Calculations on HfNbSi₄ in Amm2 with LAK yield a DOS within ~0.2 eV of EF of 0.390 states/eV per atom. With RPBE, we obtain for V in Im3̄m (at 1.5 GPa) a DOS within ~0.2 eV of EF of 1.822 states/eV per atom and an average band velocity magnitude at EF of 3.811 10⁵ m/s. Calculations on Heusler AuCuZn₂ with DFT (PBEsol) yield a DOS within ~0.2 eV of EF of 0.238 states/eV per atom and an average band velocity magnitude at EF of 13.72 10⁵ m/s. With DFT (r2SCAN), we obtain for ordered Ga₀.₅In₀.₅Bi in P3m1 (remark: doubtful) a DOS within ~0.2 eV of EF of 0.064 states/eV per atom. Calculations on ordered Ta₀.₅Nb₀.₅C in R3̄m with PW91 yield a DOS within ~0.2 eV of EF of 0.337 states/eV per atom and an average band velocity magnitude at EF of 7.465 10⁵ m/s. With DFT (LDA), we obtain for NiAs-type MoN (-0.5% uniaxial strain along [0001]) a DOS within ~0.2 eV of EF of 0.790 states/eV per atom and an average band velocity magnitude at EF of 3.695 10⁵ m/s. Calculations on ZrNb₂RuSi₄ in Pm with DFT (PBE) yield a DOS within ~0.2 eV of EF of 0.591 states/eV per atom. With RPBE, we obtain for Fe2Co3Au3 in P-4m2 a DOS within ~0.2 eV of EF of 0.800 states/eV per atom, a spin polarisation near the Fermi level of -63.18 % and a largest on-site spin moment of 2.964 μB. With DFT (LDA), we obtain for WReSe4 in P-6m2 (at 1 GPa) a DOS within ~0.2 eV of EF of 0.562 states/eV per atom and a largest on-site spin moment of 0.000 μB. Calculations on delta′-NbN (+1.6% biaxial strain in the (0001) plane, other dimensions held) with DFT (PBEsol) yield a DOS within ~0.2 eV of EF of 0.219 states/eV per atom, an average band velocity magnitude at EF of 4.725 10⁵ m/s, an E_strained − E_unstrained of 13.61 meV/atom and a mean in-plane stress σ∥ (positive = tensile) of 12.51 GPa. Calculations on Nb₃CN₂ in Immm with revPBE yield a DOS within ~0.2 eV of EF of 0.431 states/eV per atom. With rSCAN, we obtain for SnSi₂CGe₂ in Cm a DOS within ~0.2 eV of EF of 0.119 states/eV per atom.